We ran r2SCAN on Fe6Au2Si (space group I4/mmm, tetragonal) and found that its K0 is 170 GPa.

We ran r2SCAN+rVV10 on NiPdAs4 (space group P2_1/c, monoclinic) and found that its K0 is 129 GPa.

We ran r2SCAN on LiY6Mg22 (space group R3m, rhombohedral) and found that its K0 is 42 GPa.

When Gd8V7O24 (space group P-1, triclinic) is calculated with r2SCAN, the K0 is 171 GPa.